First-principles data

PBE predicts that an ultrathin sheet of HgSbSeS2 (remark: doubtful: it includes the strain energy of another functional's geometry) has an enthalpy of mixing from the two-dimensional end members HgSbS3 and HgSbSe3 of the same structure type of 3.639 meV/atom.
PBE gives a sheet of Hg2Sb2Se5S (remark: doubtful: it includes the strain energy of another functional's geometry) an enthalpy of mixing from the two-dimensional end members HgSbS3 and HgSbSe3 of the same structure type of -0.370 meV/atom.